Computed values

- N2H4* → 2 NH2* on O-precovered Ru(0001) (11.8 O/nm²), periodic surface cell of 1.02 square nanometres: rev-vdW-DF2 (remark: the layer rearranges into a higher form than its reference, and a lower one may exist) TS bond distance of the cleaving N–N bond 2.28 Å, magnitude of the imaginary vibrational wavenumber at the saddle point, slab kept rigid 116 cm^-1, Bader charge on the adsorbate in the transition state (net) -0.17 e, ΔZPE‡ (forward) -0.15 eV